Calculated properties

We ran PBEsol on a neutral cesium-on-iodine antisite in rock-salt CsI (supercell of 32 atoms, under cesium-rich conditions) and found that its defect formation enthalpy ΔHf is 1.52 eV.